DFT results

SOGGA predicts that a neutral Y vacancy in YNi4Al in Cmmm (36-atom cell) has a density of states within about 0.4 eV of the Fermi level of 0.829 states/eV per atom.

r2SCAN gives Re substituting for Si (site 2 of 2) in Pd2Si in P-62m (16.7% Re) a density of states within about 0.4 eV of the Fermi level of 0.379 states/eV per atom.

HSE06 gives neutral V_W in WMn2 in Fd-3m (24-atom simulation cell) a density of states within about 0.4 eV of the Fermi level of 0.783 states/eV per atom.

r2SCAN predicts that Co_Al in D0c Pt3Al (1 of 8 replaced) (remark: doubtful: the run may have ended in a false, metastable or unconverged electronic or spin state) has a density of states within about 0.4 eV of the Fermi level of 0.581 states/eV per atom and a spin polarisation near the Fermi level of -10.01 %.

r2SCAN gives Au_Ru in RuPdGa2 in Fm-3m (1 of 8 replaced) a density of states within about 0.4 eV of the Fermi level of 0.468 states/eV per atom.

r2SCAN gives Cu substituting for Pd (site 1 of 4) in Pd9Au2Zn in P4/mmm (1 in 18) a density of states within about 0.4 eV of the Fermi level of 0.928 states/eV per atom.

r2SCAN gives Y4GaTeSe2 in P2/m a density of states within about 0.4 eV of the Fermi level of 0.351 states/eV per atom.

r2SCAN+rVV10 gives TiNb3Co8 in P3m1 (remark: doubtful) a density of states within about 0.4 eV of the Fermi level of 1.208 states/eV per atom, a spin polarisation near the Fermi level of -21.08 % and a largest spin moment on one atom of 1.784 μB.